Calculated properties

rev-vdW-DF2 predicts that TaRhTe2 (space group Pmna) has a mean atomic volume of 23.7 Å³/atom.

r2SCANh predicts that Ba$_{31}$CaTi$_7$SiN$_{32}$ (space group P1) has a mean atomic volume of 20.9 Å³/atom.

r2SCAN meta-GGA predicts that Na5TlC12(BH4)2 (space group P-3m1) has a mean atomic volume of 11.6 Å³/atom.

r2SCAN meta-GGA predicts that NiCuZnGa (space group F$\bar{4}$3m) has a mean atomic volume of 12.2 Å³/atom.

r2SCAN meta-GGA predicts that KLa2Te3 (space group P-3m1) has a mean atomic volume of 37.4 Å³/atom.

r2SCAN+rVV10 gives Sr$_2$MgIn$_3$ (space group Fmmm) a mean atomic volume of 29.7 Å³/atom.

r2SCAN meta-GGA predicts that DyRuB$_2$ (space group Pnma) has a mean atomic volume of 12.3 Å³/atom.

r2SCAN meta-GGA gives monoclinic thallium gallium sulfide (space group C2/c) a mean atomic volume of 25.2 Å³/atom.

HSEsol predicts that Y2Ni2O7 (space group Fd-3m) has a mean atomic volume of 10.3 Å³/atom.

r2SCAN meta-GGA predicts that RbKCuVSe$_4$ (space group F222) has a mean atomic volume of 28.8 Å³/atom.

r2SCAN meta-GGA predicts that HgMo7Si14N28 (space group P-6) has a mean atomic volume of 13.9 Å³/atom.

r2SCAN meta-GGA predicts that Lu3Hf2TiC4 (space group P-3m1) has a mean atomic volume of 16.0 Å³/atom.